Computed values

PdPtAu2Cu2In2 [C222] | DFT-PBEsol | average DOS within approximately ±0.4 eV of the Fermi level: 0.327 states/eV per atom | G_Hill: 34.93 GPa | E_VRH: 97.79 GPa | maximum zone-centre vibrational frequency of the computational cell: 195.2 1/cm | enthalpy of mixing ΔH_mix from the I-4m2 end members PtAuCuIn and PdAuCuIn: 0.443 meV/atom | ν (Hill average): 0.400
tetragonal ordered Pd3AuMg1.5Cd0.5 [No. 107] | rev-vdW-DF2 | average DOS within approximately ±0.4 eV of the Fermi level: 0.298 states/eV per atom